Q: What does PBE+D3 give for Si3C5 [P-43m] (-2.25% biaxial strain in the (001) plane)?
A: The mean atomic volume is 8.9 Å³/atom.

Q: What does PBE give for Lu12MnFe2Pb2 [#139]?
A: The mean atomic volume is 25.1 Å³/atom.